Simulation summary

rev-vdW-DF2 predicts that SiOCH(CH2N(CH3)2)(CH3) adsorbed on Cu(111) has a shortest bond from adsorbate Si to surface Cu of 2.25 Å, a longest C-C bond length within the adsorbate of 1.54 Å, a longest C-N bond length within the adsorbate of 1.48 Å, a C-O bond length within the adsorbate of 1.45 Å and a O-Si bond length within the adsorbate of 1.65 Å.